Task: estimate the GGA-PBEsol result for YZr₂Cu (P4mm, no. 99) (remark: without LO-TO splitting).
Answer: highest optical phonon frequency at Γ 189 cm⁻¹

Task: estimate the r²SCAN result for LT-zirconium molybdate (-1% uniaxial strain parallel to [010]) (remark: without LO-TO splitting).
Answer: highest optical phonon frequency at Γ 1016 cm⁻¹